HfZr2S2Se4 (Cm); r²SCAN+D3(BJ); directional harmonic mean hole mass ⟨1/mh*⟩⁻¹ 0.309 m_0
ordered K2PdTe0.5Se1.5 (Cm); r2SCAN (remark: doubtful); directional harmonic mean hole mass ⟨1/mh*⟩⁻¹ 1.561 m_0
NaAgC2 (P4/mmm); PBEsol+D3(BJ); directional harmonic mean hole mass ⟨1/mh*⟩⁻¹ 0.946 m_0
HfCrFeAl (F-43m); mBEEF (remark: doubtful); directional harmonic mean hole mass ⟨1/mh*⟩⁻¹ 0.534 m_0; maximum local spin moment 3.368 Bohr magnetons